Calculated properties

According to r2SCAN, La4Ag3Au2 in No. 164 has an electrons per atom (filled shells, Au 5d) of 9.5 and a band centre from the Fermi level (filled shells, Au 5d) of -5.09 eV.